According to r2SCAN+rVV10, ScFe$_{12}$ [Immm] has a density of states within about 0.4 eV of the Fermi level of 0.624 states/eV per atom, a spin polarisation near the Fermi level of -46.83 % and a largest spin moment on one atom of 2.900 μB. According to HSE06, Ta$_8$Sn(100) surface [I4/mmm] (4.9 Å thick layer) has a calculated band gap of 0.0 eV. At the PET-MAD-S 1.6+D3(BJ) (machine-learned potential) level, Zr$_4$N$_4$AtI$_3$ [Fmm2] shows a bulk modulus of 37 GPa. At the LDA level, a neutral Se vacancy (site 4 of 4) in Mg$_3$Cd$_3$S$_2$Se$_4$ [Cm] (36-atom host supercell) shows a calculated widest gap near the Fermi level of 1.481 eV and a calculated gap between filled and empty levels of 1.481 eV. At the r2SCAN+SOC level, the (100) surface of ZrAu2Al2 [P4/nmm] (6.1 Å film) (remark: doubtful: it includes the strain energy of another functional's geometry) shows a surface energy of 1.5 J/m². According to PBEsol, MnFe$_3$PtPd [Pmm2] (remark: doubtful) has an energy of formation of 0.0 eV per atom. At the PBEsol level, NaCdPS4 [I-4] shows an elastic constant C44 of -0.88 GPa. According to PBEsol, LaVN$_2$ [P3$_1$21] has a lattice constant a of 5.532 Å, a lattice constant c of 6.575 Å, a density of 6.229 g/cm³, a mean distance to the nearest neighbour of 2.024 Å and a shortest distance between two atoms of 1.833 Å.